Within DFT-r2SCAN, ordered ZnSe0.5S0.5 [P-4m2, no. 115] is found to have a max. EO coefficient r_ij of 2.41 pm/V, a largest EO figure of merit n³r of 34.4 pm/V and a max. EO figure of merit n³r/ε_r (ε_r parallel to the field) of 3.81 pm/V.
SrTi2O5 [C2] was studied in DFT-r2SCAN, where its max. EO coefficient r_ij equals 16.8 pm/V, its largest EO figure of merit n³r equals 185 pm/V and its max. EO figure of merit n³r/ε_r (ε_r parallel to the field) equals 6.19 pm/V.
Sr2GeSe4 [Ama2] was studied in r2SCAN and r2SCAN+rVV10, where its max. EO coefficient r_ij equals 4.58 pm/V, its largest EO figure of merit n³r equals 59.3 pm/V and its max. EO figure of merit n³r/ε_r (ε_r parallel to the field) equals 5.41 pm/V.
BaMo3O10 [P21/c] was studied in DFT-r2SCAN, where its max. EO coefficient r_ij equals 0.00 pm/V, its largest EO figure of merit n³r equals 0.00 pm/V and its max. EO figure of merit n³r/ε_r (ε_r parallel to the field) equals 0.00 pm/V.